bare silicon (001) surface with a 2×1 reconstruction, band of the Si-Si stretch of SiH2 bonded to Cl and Si (mixed with the motion of the slab's own bonds; one mode per cell) at the reacting site after the step SiH3Cl(g) → SiH2Cl* + H* (at the two atoms of one dimer (bare Si and bare Si)), 2.4 nm² supercell
functional: r²SCAN+rVV10
remark: the product may have lower forms
harmonic wavenumber: 459 cm-1